Task: estimate the r2SCAN result for V2CoOs (P4/mmm) (remark: doubtful: the reference from which the result counts may be unsound).
Answer: energy of mixing from VCo and VOs in the Pm-3m structure -46.41 meV/atom